DFT results

Calculations on NbW5Mo [No. 42] (-1% biaxial strain in the (010) plane) with HSE06 hybrid DFT yield a density of electronic states g(E) within roughly 0.2 eV on either side of the Fermi level of 0.320 states/eV per atom.
With DFT (PBEsol), we obtain for MnFe2Co4Pt2 [P3m1] (+2% biaxial strain in the (0001) plane) a net magnetization of 1.7 Bohr magnetons per atom.
With vdW-DF3-opt1, we obtain for Ba3BiO [No. 221] (+1% biaxial strain in the (111) plane) a V/N of 32 Å³ per atom.
Calculations on La2RhIn8 [P4/mmm] with DFT-LDA yield a density of electronic states g(E) within roughly 0.4 eV on either side of the Fermi level of 0.443 states/eV per atom.
Calculations on Cd2Mg4S5Se [No. 156] (+4.5% shear strain between [11-20] and [0001]) with PET-MAD-S 1.6 (machine-learned potential) yield an energy relative to the unstrained structure of 2.656 meV atom⁻¹ and a shear stress τ of 0.749 GPa.
Calculations on C2H6N10O2 [P-1] with HSE06+D3(BJ) yield a lowest q = 0 optical phonon frequency ν_opt (minus sign if imaginary) of 59.69 cm^-1.
Calculations on In3GaAs3Bi [No. 123] with DFT-LDA yield a formation energy from the elements of 0.0 eV atom⁻¹.
With MACE-MPA-0 (machine-learned potential), we obtain for Hf2FeSi [No. 119] (remark: without LO-TO splitting) a highest optical phonon frequency at Γ of 344 cm^-1.
Calculations on TaTiMoPd [No. 99] with BEEF-vdW yield a V/N of 17 Å³ per atom.
Calculations on AcLaTl2Te3Se [No. 12] with HSE06 hybrid DFT yield a d_min(Te–first shell) of 3.241 Å and a distance from tellurium to the furthest atom in its first coordination sphere of 3.501 Å.
With DFT (PBEsol), we obtain for Ca6HfS8 [No. 225] (+1.5% uniaxial strain along [111]) a m_h* (harmonic average over directions) of 0.608 m₀, an energy relative to the unstrained structure of 1.177 meV atom⁻¹ and a uniaxial tensile stress (negative in compression) of 1.161 GPa.
Calculations on La2PdAl [No. 123] with OFR2 yield a density of electronic states g(E) within roughly 0.2 eV on either side of the Fermi level of 0.831 states/eV per atom and a Fermi-surface average of v_F of 4.084 10⁵ m/s.
With r2SCAN meta-GGA, we obtain for ordered NaIn0.5Ga0.5Te2 [No. 121] a m_h* (harmonic average over directions) of 0.957 m₀.
Calculations on Co2PdSi2 [P4/mbm] with DFT (PBEsol) yield a formation energy from the elements of -0.6 eV atom⁻¹.
With r2SCAN meta-GGA, we obtain for Ga7P2As3Sb2 [No. 8] (at 1 GPa) a calculated smallest valence-to-conduction band gap at the same k-point of 0.614 eV.
Calculations on Cu2ZnSnSe2Te2 [P1] (P1 order with 67% unlike pairs) with DFT (PBEsol) yield a V/N of 25 Å³ per atom.